Computed values

According to r2SCAN, rhombohedral ScSrS$_2$ [R$\bar{3}$m] (in the CaScS$_2$ lattice) has an elastic Debye temperature of 471.5 K.